First-principles data

Hf3TiN (space group Pm-3m) was studied in PBEsol+DMFT, where its largest lasting magnetic moment of any d shell in the paramagnetic regime equals 0.402 μB, its largest instantaneous d-electron local moment equals 1.664 μB and its effective mass enhancement equals 1.202.